Calculated properties

free-standing Hf₀.₅Zr₀.₅O₂ slab (parent phase: tetragonal P42/nmc, orientation: (001), cation layers: 6), indexed on a 3.6 × 3.6 × 5.2 Å cell, Hf and Zr in alternate planes, with 4 H2O taken up on each face per 26 Å² cell by r²SCAN+rVV10 (remark: not checked against measurements; it may have no barrier to the lower form; some molecules are loosely bound and turn easily; sensitive to the arrangement of H; only metastable) → mean cation Bader charge Q_B in cation layer 1 from the higher-vacuum-level side 2.67 e, mean cation Bader charge Q_B in cation layer 2 from the higher-vacuum-level side 2.68 e, mean cation Bader charge Q_B in cation layer 3 from the higher-vacuum-level side 2.68 e, mean cation Bader charge Q_B in cation layer 4 from the higher-vacuum-level side 2.68 e, mean cation Bader charge Q_B in cation layer 5 from the higher-vacuum-level side 2.68 e, mean cation Bader charge Q_B in cation layer 6 from the higher-vacuum-level side 2.67 e
a free-standing (001) film of 6 cation layers cut from antipolar orthorhombic (Pbca) ZrO2, indexed on a 10.1 × 5.3 × 5.1 Å cell, with 2 × (O replaced by NH) on each face per 53 Å² cell by r²SCAN+rVV10 (remark: not checked against measurements) → average Bader charge per cation in cation layer 1 from each surface, both sides averaged 2.54 e, average Bader charge per cation in cation layer 2 from each surface, both sides averaged 2.65 e, average Bader charge per cation in cation layer 3 from each surface, both sides averaged 2.68 e